free-standing (101) slab of tetragonal (P42/nmc) Hf0.5Zr0.5O2 with 6 cation layers, indexed on a 3.6 × 3.6 × 5.2 Å cell, Hf and Zr in alternate planes, bare, doped with 2 Y for Hf and 1 O vacancy per 45 Å² cell, dopants in the second cation layer by LDA on r²SCAN+rVV10 geometries (remark: not checked against measurements) → solution energy (taking up bixbyite Y2O3 and giving off monoclinic HfO2) -0.722 eV per Y, change on doping in the vacuum-level step (face near the dopants minus far face) -1.03 eV
freestanding (100)-oriented ZrO2 thin film 6 cation layers thick, cut from the ferroelectric orthorhombic Pca2_1 phase, polar axis along c, 1×2 supercell, clean surfaces, 2 Y substituting for Zr in the outermost cation layer, 1 O vacancy, both per 51 Å² supercell by LDA on r²SCAN+rVV10 geometries (remark: not checked against measurements; the doped film is only metastable) → solution energy (taking up bixbyite Y2O3 and giving off monoclinic ZrO2) -0.009 eV per Y, change on doping in the vacuum-level step (face near the dopants minus far face) -0.89 eV
free-standing (0001)-cut membrane of corundum-structured Al2O3 (R-3c) comprising 7 cationic layers, indexed on a 4.8 × 4.8 × 13.0 Å cell, 2×2 cell, bare, doped with 1 Y for Al per 78 Å² cell, dopants in the second cation layer by PBEsol on r²SCAN+rVV10 geometries (remark: not checked against measurements) → solution energy (taking up bixbyite Y2O3 and giving off corundum) 2.445 eV per Y, change on doping in the vacuum-level step (face near the dopants minus far face) -0.18 eV
freestanding (001)-oriented HfO2 thin film 6 cation layers thick, cut from the ferroelectric orthorhombic Pca2_1 phase, polar axis c, 1×2 cell, with 2 × (OH⁻ added on the positive face and H⁺ added on the negative face), doped with 1 Y for Hf and 1 interstitial H per 52 Å² cell, dopants in the middle layers by r²SCAN+rVV10 (remark: not checked against measurements; includes a lasting rearrangement of the host) → solution energy (taking up bixbyite Y2O3 and H2O and giving off monoclinic HfO2) -0.050 eV per Y